Calculations on spinel ZnIn2O4 with PBE (remark: doubtful) yield a direction-averaged hole mass mh (harmonic mean) of 1.671 mₑ. With PBEsol, we obtain for BaPbZr2O6 (P4/mmm) (remark: doubtful) a direction-averaged hole mass mh (harmonic mean) of 1.601 mₑ. Calculations on K2TlLi3I3Br3 (Cm) with PBE yield a direction-averaged hole mass mh (harmonic mean) of 0.925 mₑ. With LDA, we obtain for HfSn2S5Se (Cm) (remark: doubtful: the gap is so narrow that the bands may be inverted) a direction-averaged hole mass mh (harmonic mean) of 0.373 mₑ. Calculations on a 2D sheet of InSbSeTe2 (R3m) (2 monolayers) with r²SCAN+D3(BJ) yield a direction-averaged hole mass mh (harmonic mean) of 0.312 mₑ. Calculations on In2AlPSb2 (Cm) with PBEsol (remark: doubtful: the gap is so narrow that the bands may be inverted) yield a direction-averaged hole mass mh (harmonic mean) of 0.071 mₑ. With PBE+D3(BJ), we obtain for GaB2N2As (Cm) (remark: doubtful: the gap is so narrow that the bands may be inverted) a direction-averaged hole mass mh (harmonic mean) of 0.322 mₑ. Calculations on ordered Hf0.75Zr0.25S2 (P-3m1) with GLLB-SC yield a direction-averaged hole mass mh (harmonic mean) of 0.724 mₑ. With r2SCAN, we obtain for a 2D sheet of ordered PbSe0.625S0.375 a direction-averaged hole mass mh (harmonic mean) of 0.167 mₑ. With PBE, we obtain for Cs4SnPb3F12 (Im-3m) a direction-averaged hole mass mh (harmonic mean) of 0.296 mₑ. With rSCAN, we obtain for SrCaTiSnO6 (Pmmm) (remark: doubtful) a direction-averaged hole mass mh (harmonic mean) of 1.162 mₑ. With AM05, we obtain for TiSn2S6 (C2/m) (remark: doubtful: the gap is so narrow that the bands may be inverted) a direction-averaged hole mass mh (harmonic mean) of 0.583 mₑ. Calculations on a sheet of Hf4ZrSe10 (C2/m) (2 layers) with PBE+D3(BJ) yield a direction-averaged hole mass mh (harmonic mean) of 0.178 mₑ. Calculations on a 2D sheet of WMoSSe3 (Pmn2_1) (1 ML) with LDA yield a direction-averaged hole mass mh (harmonic mean) of 0.554 mₑ. With r2SCAN, we obtain for In2AlGaP3As (Amm2) a direction-averaged hole mass mh (harmonic mean) of 0.217 mₑ, a highest phonon frequency at q = 0 for the cell used in the calculation of 407.6 cm⁻¹ and an alloy formation enthalpy from the Amm2 parent compounds In2Ga2P3As and In2Al2P3As of 4.674 meV atom⁻¹. With r²SCAN+D3(BJ), we obtain for InGaSSe (R3m) a direction-averaged hole mass mh (harmonic mean) of 0.332 mₑ. With PBEsol, we obtain for Li4ZrTiSi2O10 (P4mm) a direction-averaged hole mass mh (harmonic mean) of 1.520 mₑ and an alloy formation enthalpy from the P4/nmm parent compounds Li2TiSiO5 and Li2ZrSiO5 of 8.979 meV atom⁻¹. Calculations on HfZrW2N4O4 (P1) with LAK (remark: doubtful) yield a direction-averaged hole mass mh (harmonic mean) of 1.429 mₑ. Calculations on defect chalcopyrite ZnGa2Te4 (I-4) with rSCAN yield a direction-averaged hole mass mh (harmonic mean) of 0.251 mₑ. With PBEsol, we obtain for Mg2TiGeO6 (R3) a direction-averaged hole mass mh (harmonic mean) of 1.541 mₑ, a highest phonon frequency at q = 0 for the cell used in the calculation of 693.8 cm⁻¹ and an alloy formation enthalpy from the R-3 parent compounds MgTiO3 and MgGeO3 of 25.17 meV atom⁻¹. Calculations on MnCo2ZnF8 (Pm) with PBE (remark: doubtful) yield a direction-averaged hole mass mh (harmonic mean) of 4.996 mₑ. Calculations on Rb2KTaO8 (I-42m) with PBEsol (remark: doubtful) yield a direction-averaged hole mass mh (harmonic mean) of 3.881 mₑ. With PBE+D3(BJ), we obtain for Ga4SSe3 (Cm) a direction-averaged hole mass mh (harmonic mean) of 0.261 mₑ. Calculations on ordered Mg0.5Zn0.5Se (P3m1) with PBE yield a direction-averaged hole mass mh (harmonic mean) of 0.355 mₑ. With r2SCAN, we obtain for In2Ga3As2N3 (C2) (remark: doubtful) a direction-averaged hole mass mh (harmonic mean) of 0.085 mₑ. With r²SCAN+D3(BJ), we obtain for SnSSe (Cm) a direction-averaged hole mass mh (harmonic mean) of 0.452 mₑ. Calculations on ordered Cd0.5Zn0.5Cl2 (P2/m) with PBE (remark: doubtful) yield a direction-averaged hole mass mh (harmonic mean) of 1.311 mₑ. With revPBE, we obtain for HfTiSi8C10 (Cm) a direction-averaged hole mass mh (harmonic mean) of 0.801 mₑ. Calculations on MgZn3Cd2O6 (Cm) with PBE+D3 yield a direction-averaged hole mass mh (harmonic mean) of 0.390 mₑ and an alloy formation enthalpy from the Cm parent compounds MgZn5O6 and MgCd5O6 of 9.500 meV atom⁻¹. Calculations on a 2D sheet of ε-MoO3 (2 monolayers) with vdW-DF2 yield a direction-averaged hole mass mh (harmonic mean) of 1.260 mₑ. With PBE, we obtain for a sheet of 2H-WTe2 (P63/mmc) (3 layers) a direction-averaged hole mass mh (harmonic mean) of 0.413 mₑ. With r²SCAN+rVV10, we obtain for PbSnI6 (R3) a direction-averaged hole mass mh (harmonic mean) of 0.922 mₑ.